Computed values

crystal & method & energy relative to the starting structure [eV] \\
\hline
Si: silicon with 3 Au added and 1 Si removed, in charge state −1, structure dd8cf4 & PBEsol & -0.60 \\